| formula | symmetry | case | functional | remark | result |
|---|---|---|---|---|---|
| CSc3Si | Pm-3m, no. 221 | neutral silicon-on-carbon antisite defect, 35-site supercell | optB88-vdW | - | electronic DOS in a window of about ±0.4 eV centered on the Fermi energy 0.438 states/eV per atom |
| Pt5Zn3 | Cmmm, no. 65 | - | WC | - | electronic DOS in a window of about ±0.4 eV centered on the Fermi energy 0.515 states/eV per atom |
| 1T-Se2Ti | - | lutetium atom occupying a titanium lattice site, doped with 11.1% lutetium | HSE06+D3(BJ) | - | electronic DOS in a window of about ±0.4 eV centered on the Fermi energy 0.142 states/eV per atom |
| Sc5SbBi4 | Immm | neutral Bi vacancy (site 1 of 2), 30-atom cell | OFR2 | - | electronic DOS in a window of about ±0.4 eV centered on the Fermi energy 0.312 states/eV per atom |
| Mo2Nb5Ti5 | C2/m, no. 12 | neutral titanium-on-niobium antisite defect (next to 4 Nb and 10 Ti), 36-site supercell | r2SCAN+D3(BJ)-ATM | - | electronic DOS in a window of about ±0.4 eV centered on the Fermi energy 1.367 states/eV per atom |
| FeNi5P | P4/mmm, no. 123 | ruthenium atom occupying an iron lattice site, 1 of 4 replaced | r2SCAN+rVV10 | - | electronic DOS in a window of about ±0.4 eV centered on the Fermi energy 0.578 states/eV per atom; spin polarization P close to the Fermi level -22.54 %; total spin magnetic moment of the cell 19.31 μB; largest local magnetic moment (spin contribution) 3.403 μB |
| BaPd2Bi3 | R-3m | - | TM | - | electronic DOS in a window of about ±0.4 eV centered on the Fermi energy 0.397 states/eV per atom |
| AgLa2Sr | P4mm, no. 99 | - | r2SCAN+SOC | - | electronic DOS in a window of about ±0.4 eV centered on the Fermi energy 1.156 states/eV per atom |
| LaYPt4Ni6 | Immm | - | r2SCAN meta-GGA | - | electronic DOS in a window of about ±0.4 eV centered on the Fermi energy 0.781 states/eV per atom; spin polarization P close to the Fermi level -44.54 %; Voigt–Reuss–Hill shear modulus 69.15 GPa; E_VRH 182.2 GPa; largest local magnetic moment (spin contribution) 0.638 μB; YPt2Ni3–LaPt2Ni3 mixing energy (P6/mmm endmembers as reference) 4.132 meV/atom |
| MgPt2Ga | P4/mmm | Ag substituting for Pt, 1 in 16 | HSE06 hybrid DFT | - | electronic DOS in a window of about ±0.4 eV centered on the Fermi energy 0.224 states/eV per atom |
| AlCrMn | I4mm, no. 107 | niobium atom occupying a chromium lattice site, 1 of 9 replaced | DFT (PBEsol) | - | electronic DOS in a window of about ±0.4 eV centered on the Fermi energy 0.641 states/eV per atom |
| gamma-AlTi | P4/mmm, no. 123 | silver atom occupying a titanium lattice site, 1 of 16 replaced | DFT-LDA | - | electronic DOS in a window of about ±0.4 eV centered on the Fermi energy 0.895 states/eV per atom |
| CrZr2TaC4 | Cmmm | neutral C vacancy (next to 1 Cr, 1 Ta and 4 Zr), 32-atom cell | DFT (PBEsol) | - | electronic DOS in a window of about ±0.4 eV centered on the Fermi energy 0.367 states/eV per atom; spin polarization P close to the Fermi level 26.13 %; total spin magnetic moment of the cell 7.129 μB; largest local magnetic moment (spin contribution) 1.803 μB |
| Co3Ni4W | I4/mmm, no. 139 | iron atom occupying a cobalt lattice site (next to 4 Co and 8 Ni), 1 of 12 replaced | r2SCAN meta-GGA | - | electronic DOS in a window of about ±0.4 eV centered on the Fermi energy 0.779 states/eV per atom; spin polarization P close to the Fermi level -41.31 %; total spin magnetic moment of the cell 27.38 μB; largest local magnetic moment (spin contribution) 3.185 μB |
| AlNTi2 | R3m, no. 160 | neutral titanium vacancy defect (site 2 of 2), 28-site supercell | DFT-LDA | - | electronic DOS in a window of about ±0.4 eV centered on the Fermi energy 0.477 states/eV per atom |
| Al3CoPt | P2_1/m, no. 11 | - | DFT-LDA | - | electronic DOS in a window of about ±0.4 eV centered on the Fermi energy 0.509 states/eV per atom |
| La2Ni3IrSn4 | C222 | Ga substituting for Sn (site 2 of 3), 1 in 12 | DFT (PBEsol) | - | electronic DOS in a window of about ±0.4 eV centered on the Fermi energy 0.664 states/eV per atom |
| MnPt3Si4Sr2 | C222, no. 21 | palladium atom occupying a platinum lattice site (4-fold site), 1 of 9 replaced | r2SCAN meta-GGA | - | electronic DOS in a window of about ±0.4 eV centered on the Fermi energy 0.426 states/eV per atom; spin polarization P close to the Fermi level 1.95 %; total spin magnetic moment of the cell 10.26 μB; largest local magnetic moment (spin contribution) 3.701 μB |
| Sc3SiTe2 | C2/m, no. 12 | selenium atom occupying a tellurium lattice site (site 2 of 3), 1 of 12 replaced | r2SCAN meta-GGA | - | electronic DOS in a window of about ±0.4 eV centered on the Fermi energy 0.402 states/eV per atom |
| In3S | R-3m, no. 166 | - | r2SCAN+rVV10 | - | electronic DOS in a window of about ±0.4 eV centered on the Fermi energy 0.341 states/eV per atom |
| CuNi2O6Te | R3, no. 146 | neutral nickel-on-tellurium antisite defect, 40-site supercell | r2SCAN meta-GGA | doubtful | electronic DOS in a window of about ±0.4 eV centered on the Fermi energy 0.352 states/eV per atom; spin polarization P close to the Fermi level -69.15 %; total spin magnetic moment of the cell 6 μB; largest local magnetic moment (spin contribution) 1.686 μB |
| Co2FeGe | Pm-3m, no. 221 | - | HSE06 hybrid DFT | - | electronic DOS in a window of about ±0.4 eV centered on the Fermi energy 0.122 states/eV per atom; largest local magnetic moment (spin contribution) 3.253 μB |
| AgCuSnTe3 | P2_1/m, no. 11 | neutral copper vacancy defect, 24-site supercell | BEEF-vdW | doubtful: the cells may differ in a second way, such as a distortion that only some of them made, so their differences needn't come from the stated change | electronic DOS in a window of about ±0.4 eV centered on the Fermi energy 0.501 states/eV per atom |
| AgCuY3Zn | I4/mmm, no. 139 | - | AM05 | - | electronic DOS in a window of about ±0.4 eV centered on the Fermi energy 0.893 states/eV per atom |